Computed values

| Crystal | Space group | System | Method | Remark | Result |
|---|---|---|---|---|---|
| AlH(CH3)F adsorbed on Al/Ru-terminated RuAl(110) | - | - | optB88-vdW//rev-vdW-DF2 | the same calculation in rev-vdW-DF2 missed its lab check; some starts fell apart, so it may be short-lived | energy of adsorption (negative = exothermic) -2.72 eV; ΔE_f [Al(s), CH4(g), HF(g), H2(g) reference] -3.23 eV |
| amorphous oxide of Ga and Zn in the atomic ratio 1:1 | - | O atom (bonded to 1 Ga and 3 Zn; to 1 Ga and 2 Zn without the defect; 3.06 Å from the defect) at an O vacancy holding two H (charge 0; as two H on metals; the missing O was bonded to 2 Ga and 1 Zn; nearest metals Ga at 1.7 Å, Ga at 2.9 Å, Ga at 3.1 Å, Zn at 3.6 Å and Ga at 3.7 Å) | HSE06 on r2SCAN geometries | such values missed their lab check; a learned potential made the glass; includes a lasting rearrangement of the glass; the sign means little, as η is near 1 | ¹⁷O NMR quadrupolar coupling parameter C_Q 2.37 MHz |
| wurtzite-phase Al0.75Y0.25N (0001) layer between two grounded Hf-terminated HfN (111) contacts | - | ferroelectric: 8 cation layers, single domain, ordering: zigzag minority-cation chains, electrodes: rock-salt HfN strained to the ferroelectric, interfaces: abrupt | LDA on r2SCAN+rVV10 geometries | the same calculation in HSE06 missed its lab check | E_C − E_F at the interface that the polarisation points away from 0.41 eV; electron barrier Φ_e at the interface with positive bound polarization charge 0.89 eV; depth of the valence-band maximum below the electrode Fermi level (P away from the interface) 2.39 eV; Φ_p (P pointing toward the interface) 1.90 eV |
| polar orthorhombic HfO2 | #29 | Ta substitutional on Hf next to a La substitutional on Hf, charge -1, spin 1/2, about C1 symmetry, nucleus: O with 1 Ta at 2.13 Å and 3 Hf at 2.14 to 2.23 Å, 2.13 Å from the atom with the most spin | PBEsol on HSE06 geometries | the electron may be partly the host's own | isotropic ¹⁷O hyperfine constant A_iso -0.76 MHz; anisotropic part b of the ¹⁷O hyperfine interaction (A∥ = a_iso + 2b) -3.61 MHz; quadrupolar coupling constant χ of oxygen-17 -1.41 MHz; Voronoi atomic spin population ρ 0.035 electrons |
| hcp-Ru STGB (10-11)[1-210] with Y solute | - | replacing Ru at the most open boundary site, coverage of one solute atom per 0.66 nm² | DFT (r2SCAN) | this method missed its lab check | energy of the segregated solute minus that of the solute on a substitutional site in bulk Ru -0.77 eV |
| zinc-blende GaAs | - | Te substitutional on As next to a Ga-on-As antisite, charge 0, spin 1/2, about Cs symmetry, nucleus: As with 4 Ga at 2.43 to 2.49 Å, 3.96 Å from the atom with the most spin, mean of 2 alike | PBEsol on HSE06 geometries | - | ⁷⁵As nuclear quadrupole coupling constant -19.3 MHz; Voronoi atomic spin population ρ 0.027 electrons |
| amorphous Ga-Zn oxide (Ga:Zn = 2:1) | - | O atom (bonded to 1 Ga and 2 Zn; 3.32 Å from the defect) at an O vacancy (charge +2; the missing O was bonded to 3 Ga; nearest metals Ga at 2.1 Å, Ga at 2.1 Å, Ga at 2.6 Å, Ga at 2.8 Å and Zn at 2.9 Å) | HSE06 on r2SCAN geometries | such values missed their lab check; a learned potential made the glass | ¹⁷O NMR quadrupolar coupling parameter C_Q 3.69 MHz |
| short-circuited TiN(111)/ZrO2(001)/TiN(111) capacitor with a polar Pca2_1 film and Ti-terminated electrodes | - | 8 cation planes thick, rock-salt TiN strained to fit the film, abrupt single-domain model, polarization counted from cubic fluorite, with 1/2 O removed and 1/2 N added for each outermost cation at its top interface, polarized toward the top interface | LDA on r2SCAN+rVV10 geometries | not checked against measurements; a band edge is near the Fermi level in r2SCAN+rVV10, so carriers may spill into the film | normal component of the electric field within the film (negative if directed against the polarisation) -2.9 MV/cm |
| amorphous In-Ga-Zn oxide (In:Ga:Zn = 2:3:1) | - | In atom (bonded to 4 O; to 5 O without the defect; 2.71 Å from the defect) at an O vacancy (charge +2; the missing O was bonded to 2 In and 2 Ga; nearest metals Ga at 2.1 Å, In at 2.3 Å, Ga at 2.4 Å, In at 2.7 Å and Ga at 3.3 Å) | DFT (r2SCAN) | such values missed their lab check, which had only other elements; a learned potential made the glass | ¹¹⁵In quadrupole coupling C_Q (eQV_zz/h) 228 MHz; quadrupole asymmetry parameter η 0.10 |
| H interstitial near the Al2SiO5/GaN(0001) interface | - | Ga-face (0001) GaN against a-Al2SiO5, interface 1, 5.0 Å into the amorphous side, neighbours 1 O (charge +1) or 1 Si (charge -1) | hybrid DFT (HSE06) | one site in one model; one charge is only metastable; the H stays a proton, with its electrons on the stack's own atoms; this method missed its lab check | Fermi level position above the GaN VBM where the stable charge state changes between +1 and 0 5.37 eV; (+1/0) charge transition level below the CBM of GaN -2.16 eV; trap energy E_T − E_V for the +1/0 transition, with respect to the a-Al2SiO5 valence band 6.23 eV; trap level (+1/0) below E_C of a-Al2SiO5 -0.52 eV |
| oxygen vacancy in amorphous indium–tin–zinc oxide (In:Sn:Zn atomic ratio 3:1:2) | - | E_F − E_CBM = 0, Δμ = 0 with respect to ½O2 | DFT (r2SCAN) | a learned potential made the glass; not checked against measurements; some of its traps are shallow in r2SCAN, and may ionise in a larger cell; at some sites another trap is over 1 eV lower | σ of the defect formation energy E^f over all sampled sites for q = 0 0.40 eV |
| HF-induced Si–O bond scission in Si(CH3)(OH)2–OSiH3 (low-k OSG cluster model) in water | - | microsolvated by 4 extra waters, 1 mol/L etchant, associative route | ωB97M-V/SMD//B3LYP-D4 | this method missed its lab check; in ωB97M-V/SMD it lies below a neighboring minimum, so is no barrier from that side | relative Gibbs energy of TS2 (hydrogen transfer, 25 °C, separated reactants as zero) 52.7 kJ/mol; TS3 free energy vs. free reactants (Si-O bond rupture, 25 °C) 46.0 kJ/mol |
| reaction Al(CH3)3* → Al(CH3)2* + CH3* on Al/Co-terminated CoAl(110) precovered with 6.6 Cl per nm² | - | A = 0.91 nm² | harmonic transition-state theory on RPBE//rev-vdW-DF2 | the saddle has no imaginary mode on a rigid slab; the layer rearranges into a higher form than its reference, and a lower one may exist; DFT didn't follow the whole path | log10 of the reverse rate constant in s⁻¹ at 300 °C, per site at unit coverages 1.4 |
| zinc-blende GaP | #216 | Sn substitutional on P, charge -1, atom: Ga with 3 P at 2.36 Å and 1 Sn at 2.50 Å, 2.5 Å from the defect | DFT (r2SCAN) | - | ground-state Bader charge of Ga 0.56 e; Bader charge difference Δq of Ga (defective minus pristine crystal) -0.24 e |
| BeTe | #216 | cleavage fracture on (110) planes, separated between two adjacent mixed Be–Te layers, originally 2.00 Å apart | DFT (r2SCAN) | - | cleavage stress σ at an opening of 0.15 Å (unrelaxed) 6.15 GPa; cleavage stress σ at an opening of 0.3 Å (unrelaxed) 9.67 GPa; cleavage stress σ at an opening of 0.45 Å (unrelaxed) 11.3 GPa; cleavage stress σ at an opening of 0.6 Å (unrelaxed) 11.7 GPa; cleavage stress σ at an opening of 0.8 Å (unrelaxed) 10.9 GPa; cleavage stress σ at an opening of 1.05 Å (unrelaxed) 8.94 GPa |
| amorphous In-Ga-Zn-O (In:Ga:Zn = 1:3:2) | - | Ga atom (bonded to 4 O; 3.65 Å from the defect) at interstitial H (charge -1; as a hydroxyl; nearest metals Zn at 2.7 Å, Ga at 2.7 Å, Ga at 2.9 Å, In at 2.9 Å and Ga at 3.2 Å) | LAK on r2SCAN geometries | such values missed their lab check; a learned potential made the glass; metals trap two of the electrons, and in HSE06 such forms are almost never as stable as charge +1 | C_Q(⁷¹Ga) 19.7 MHz |
| step N2H4* + Cl* → NH2NH* + HCl* on Mo(321) with a preadsorbed Cl coverage of 7.2 nm⁻² | - | A = 1.11 nm² | optB88-vdW//rev-vdW-DF2 | the same calculation in rev-vdW-DF2 missed its lab check on clean surfaces' barriers; the barrier may be too high, as the path starts above the reactants' lowest state; it binds differently on the clean surface; the clean surface's value is doubtful | transition-state energy relative to that on the clean surface, both referenced to the gas phase 0.59 eV |
| O-vacancy defect near the interface between SiO2 and Si(111) | - | at a depth of 2.2 Å in amorphous SiO2 from interface 2, 2-fold coordinated by Si | hybrid DFT (HSE06) | one site in one model; one charge is only metastable; its rebonding leaves an atom further out short of a bond; this method missed its lab check; includes rebonding | ΔQ (+2/0) 17.2 amu^½ Å |
| reaction Rh(EtCp)(chd)* → Rh(chd)* + (EtCp)* on Rh(211) | - | chd: 1,3-cyclohexadiene | r2SCAN+rVV10//rev-vdW-DF2 | the same calculation in rev-vdW-DF2 missed its lab check; an adsorbate's ring lies on the surface, and has nearly left its metal; DFT didn't follow the whole path; the saddle is mainly another motion than the bond's breaking; the slab's lower magnetic state isn't used | forward barrier E_a,fwd, referenced to the adsorbed reactant 0.18 eV |
| a-GeS2 | - | one Kr atom, at the minimum-energy site of one simulation cell, centre 3.35 Å from the closest atom of the guest-free glass, closest contact Kr···S = 3.43 Å | rev-vdW-DF2 on r2SCAN+rVV10 geometries | not checked against measurements; a learned potential made the glass | ΔE_sol (free gas → dissolved state, negative if exothermic) -0.18 eV |
| Si dangling bond (backed by three C) with added Cl near the interface of nitrided SiO2 on the polar faces of 4H-SiC | - | 0.7 Å inside 4H-SiC at interface 1 with nitrided SiO2 (Si face, (0001)) | hybrid DFT (HSE06) | one site in one model; shallow levels aren't counted; a lower structure may be missing | thermodynamically stable charge state over the entire 4H-SiC band gap 0.00 e |
| amorphous oxide of Ga and Zn in the atomic ratio 5:1 | - | O atom (bonded to 3 Ga and 1 Zn; 2.79 Å from the defect) at an O vacancy holding one H (charge +1; as H on metal; the missing O was bonded to 3 Ga and 1 Zn; nearest metals Ga at 1.7 Å, Ga at 2.1 Å, Ga at 2.3 Å, Zn at 2.8 Å and Ga at 3.5 Å) | DFT (r2SCAN) | such values missed their lab check; a learned potential made the glass | ¹⁷O NMR quadrupolar coupling parameter C_Q -2.55 MHz; quadrupole asymmetry parameter η 0.71 |
| transition state of the gas-phase ligand metathesis of SiH2I2 with TiCl4 yielding SiHClI2 and TiHCl3 | - | via the spin-singlet route | ωB97X-D3(BJ) | - | interatomic distance R(Si-H) of the cleaving bond 1.59 Å; Mayer bond order of the breaking Si–H bond 0.47; interatomic distance R(Ti-Cl) of the cleaving bond 2.38 Å; Mayer bond order of the breaking Ti–Cl bond 0.67; forming Si–Cl bond length 2.30 Å; Mayer bond order of the forming Si-Cl bond 0.66 |
| gaseous ZnEt(OEt) | - | name: ethoxo(ethyl)zinc | G0W0@ωB97X-D3(BJ)//ωB97X-D3(BJ) | - | E_B of occupied level 1 (numbered from the HOMO, degenerate levels grouped) 9.6 eV |
| amorphous oxide of In and Zn in the atomic ratio 1:1 | - | random atom, no defects | HSE06 ΔSCF on r2SCAN geometries | not checked against measurements; a learned potential made the glass | In 3d ⟨ΔE_b⟩ over 14 sites (zero at the mean In binding energy of the film without defects) 0.08 eV; ΔBE(In 3d) relative to the In mean in the defect-free film (min of 14 sites) -0.27 eV; In 3d core-level shift (CLS) from the mean In 3d BE of the defect-free film, maximum across 14 sites 0.63 eV; 1σ width of the In 3d core-level shift (CLS) distribution for 14 sites 0.31 eV; avg. ΔBE(In 3d) (7 sites bonded to 5 O, vs. mean In BE of the defect-free film) -0.05 eV; avg. ΔBE(In 3d) (7 sites bonded to 6 O, vs. mean In BE of the defect-free film) 0.20 eV |
| anatase (TiO2) | - | vanadium substitutional on Ti, charge +2, spin 1/2, about C1 symmetry, nucleus: O with 2 Ti at 2.07 to 2.23 Å and 1 V at 2.09 Å, with the most spin | DD-PBE0 on HSE06 geometries | a lower, rearranged state exists | isotropic ¹⁷O hyperfine constant A_iso -43.4 MHz; anisotropic part b of the ¹⁷O hyperfine interaction (A∥ = a_iso + 2b) -125 MHz; quadrupolar coupling constant χ of oxygen-17 -13.4 MHz; Voronoi atomic spin population ρ 0.853 electrons |
| amorphous In-Ga-Zn-O (In:Ga:Zn = 3:1:1) | - | O atom (bonded to 2 In and 2 Zn; 3.05 Å from the defect) at interstitial H (charge +1; as a hydroxyl; nearest metals In at 2.4 Å, Zn at 2.5 Å, Zn at 2.6 Å, In at 2.6 Å and In at 2.6 Å) | DFT (r2SCAN) | not checked against measurements; a learned potential made the glass; without the cell's charged background, about 0.2 eV higher per unit of positive charge; with the core hole its sign may differ | initial-state O 1s core-level shift (CLS) from the mean O binding energy in the defect-free film 0.47 eV; O 1s binding energy shift in the initial-state approximation, relative to the same atom without the defect 0.02 eV |
| single V adatom on Cl-terminated Si(111) (one Cl per surface Si atom) | - | - | r2SCAN+rVV10 | this method missed its lab check on metal adatoms; a lower site may have been missed; the adatom is metastable, as it's lower once it enters or rearranges the surface; may depend on the cell and k-mesh | E_b of the adatom relative to the free atom (negative = bound) -3.047 eV |
| reaction of TiI4 with HBr to form TiBrI3 and HI in the gas phase | - | - | ωB97X-D3(BJ) | - | R_Ti–I (reacting bond in reactant 1) 2.49 Å; MBO of the reacting Ti–I bond in reactant 1 1.33; atomic charge of Ti in the first reactant from Hirshfeld population analysis 0.17 e; separation between the H and Br atoms of the second reactant's reacting bond 1.42 Å; Mayer bond order (MBO) of the reactive H–Br bond in the second reactant 0.99 |
| amorphous In-Ga-Zn-O (In:Ga:Zn = 5:1:6) | - | O atom (bonded to 1 In and 3 Zn; to 1 In and 2 Zn without the defect; 3.84 Å from the defect) at interstitial H (charge +1; as a hydroxyl; nearest metals Zn at 2.4 Å, Zn at 2.4 Å, In at 2.6 Å, Ga at 2.7 Å and In at 2.9 Å) | DFT (r2SCAN) | such values missed their lab check; a learned potential made the glass | ¹⁷O NMR quadrupolar coupling parameter C_Q 1.76 MHz; quadrupole asymmetry parameter η 0.68 |
| HfZrO4 | Pc | W on Hf's site next to a vacancy of O, polar orthorhombic phase, Hf and Zr in alternate (001) planes, charge 0, spin 1, on the O site with 2 Hf and 2 Zr at a mean 2.19 Å, about C1 symmetry, nucleus: Zr with 7 O at 2.04 to 2.29 Å, 3.46 Å from the atom with the most spin | hybrid DFT (HSE06) | hardly checked against measurements for such a metal; the isotropic part is numerically unsure by about 3 MHz; the isotropic part lacks core polarization | isotropic component of the ⁹¹Zr hyperfine tensor -5.60 MHz |
| quartz (SiO2) | #154 | N substitutional on O next to a Ge substitutional on Si, lowest-energy structure taken separately for each charge | DFT (r2SCAN) | not checked against measurements | (0/-1) acceptor level above the valence band 2.76 eV; dε(0/-1)/dP, referenced to the VBM 13 meV/GPa; ∂(E_CBM − ε(0/-1))/∂P 80 meV/GPa |